{"compound": "Ta2NbCN2", "space_group": "Amm2", "system": "(010) surface, 4.6 Å film", "method": "DFT (r2SCAN)", "γ_surf [J m-2]": 3.46}
{"compound": "LiIn", "space_group": "Pm-3m", "system": "(110) surface, 4.7 Å film", "method": "optB86b-vdW", "remark": "doubtful: it includes the strain energy of another functional's geometry", "γ_surf [J m-2]": 0.56}